[r2SCAN+rVV10] amorphous Si3N4 with 4.3 NH2 and 4.3 NH per nm², reaction Mo(C6H6)2 → Mo(C6H6)* + C6H6 at a full inhibitor layer of acetylacetone (enol) (bound by Hacac + NH2* → C5H7O2* + NH3; 3.4 per nm²), less one molecule per cell,, 1.16 nm² cell (remark: an unconfirmed saddle; one patch of a glass that a learned potential made; the slab has a lower form): Mo–N distance of the forming or breaking bond in the activated complex = 3.88 Å, r_TS(Mo–C), shortest of 6 reacting contacts = 2.25 Å, longest reacting Mo–C distance at the TS (of 6) = 2.72 Å